First-principles data

With MACE-MPA-0 (machine-learned potential), we obtain for B8 MgTe (+1.5% [11̄00]/[112̄0] shear strain) a strain energy Es of 0.404 meV atom⁻¹ and a shearing stress (τ) of 0.326 GPa.